First-principles data

Nb6MoCr (#139), Sb replacing Cr (Sb_{Cr}), 1 in 4
functional: DFT-PBEsol
density of states within about 0.4 eV of the Fermi level: 1.024 states/eV per atom

YRh2NiB (#10), Ag replacing Ni (Ag_{Ni}), 1 in 6
functional: DFT-r2SCAN
density of states within about 0.4 eV of the Fermi level: 0.279 states/eV per atom

AuFeF6 (#2)
functional: rev-vdW-DF2
density of states within about 0.4 eV of the Fermi level: 0.346 states/eV per atom
spin polarisation near the Fermi level: -11.71 %
largest spin moment on one atom: 3.443 μB

SrPd2In (#194), neutral vacant Sr site (Va_{Sr}), 32-atom cell
functional: AM05
density of states within about 0.4 eV of the Fermi level: 0.433 states/eV per atom

VW3Pd2 (P4mm)
functional: DFT-r2SCAN
density of states within about 0.4 eV of the Fermi level: 0.821 states/eV per atom
shear modulus (Hill average): 42.33 GPa
Young's modulus (Hill average): 120.3 GPa
energy of mixing from V2Pd and W2Pd in the P4/nmm structure: 22.21 meV/atom
Poisson's ratio (Hill average): 0.422
longitudinal speed of sound in a polycrystal: 4.569 km/s

Ta6NbMo (#65)
functional: HISS
density of states within about 0.4 eV of the Fermi level: 0.924 states/eV per atom

A15-type V3Ge, Lu replacing vanadium (Lu_{V}), 1 in 24
functional: DFT-HSE06
density of states within about 0.4 eV of the Fermi level: 0.690 states/eV per atom

Ca2RhIn3 (R-3m), neutral In-on-Rh antisite, 24-atom cell
functional: DFT-PBEsol
density of states within about 0.4 eV of the Fermi level: 0.492 states/eV per atom